Calculated properties

triclinic Dy₆Pr₁₇LaO₃₆ (P1, triclinic) was studied in r2SCAN meta-GGA (remark: 4f levels left out), where its calculated band gap Eg equals 4.43 eV.
Within r2SCAN+rVV10, trigonal Hg₄MgO₅ (P3m1, trigonal) (remark: the magnetic order is undecided) is found to have a largest atomic magnetic moment of 0.06 μ_B, a saturation magnetic polarisation Js of 0.00 T and an absolute spin polarisation at the Fermi level of 34 %.